Computed values

crystal, space group, case, method, remark, surface energy [J/m²]
As3NSn2Zn2, No. 5, (100) facet, DFT (r2SCAN), -, 0.7
Ti2Cu3, I4/mmm, (107) surface, DFT (r2SCAN), -, 2.0
PtC8S4F12, P21/c, (010) surface, r2SCAN+D4, -, 0.1
Er5Ge3N, No. 193, (10-11) facet, r2SCAN+rVV10, -, 1.6
cubic Laves phase Au2Bi, -, (111) facet, r2SCAN+D4, -, 0.8
SSeY2, No. 160, (01-12) facet, DFT (r2SCAN), -, 0.9
CaCoSi2 (calcium cobalt silicide), No. 11, "(111) facet, no spin", DFT (r2SCAN), -, 1.3
Sc3Sb2S, P-3m1, (10-13) surface, DFT (r2SCAN), -, 0.7
AgCuGeTe4Zn, No. 82, (110) facet, r2SCAN+rVV10, perhaps lowered by a distortion, 0.5
Sc-Pd compound Sc2Pd, No. 227, (111) facet, DFT (r2SCAN), -, 1.4
ZnGa2SiAs4, I-42m, (102) surface, DFT (r2SCAN), -, 0.8
CaAgF5 (calcium silver fluoride), No. 2, (01-1) facet, DFT (r2SCAN), -, 0.2
Hf3SnO8 (hafnium tin oxide), No. 1, (-111) facet, DFT (r2SCAN), -, 1.4
Ti-Zn-Sn compound TiZn2Sn, No. 123, (111) facet, DFT (r2SCAN), -, 1.0
MgRhGe2 (magnesium rhodium germanide), No. 63, (112) facet, DFT (r2SCAN), -, 1.0
Li6MgI8 (lithium magnesium iodide), No. 225, (100) facet, DFT (r2SCAN), -, 0.1
Sr2IrO5 (strontium iridium oxide), No. 33, (100) facet, r2SCAN+rVV10, -, 1.1
BaAl4Se7 (barium aluminum selenide), No. 7, (10-1) facet, DFT (r2SCAN), -, 0.4
Ba2H3Br, P-3m1, (10-11) surface, DFT (r2SCAN), -, 0.3
Cl2Hg3Te2, No. 199, (100) facet, r2SCAN+rVV10, -, 0.4
Al5C3N, No. 186, (10-10) facet, DFT (r2SCAN), -, 1.6
CoAlF5 (cobalt aluminum fluoride), No. 71, (010) facet, DFT (r2SCAN), -, 0.8
LiAgGaF5 (lithium silver gallium fluoride), No. 15, (10-2) facet, DFT (r2SCAN), -, 0.4
Ag3S4Sb, No. 121, (110) facet, DFT (r2SCAN), -, 0.3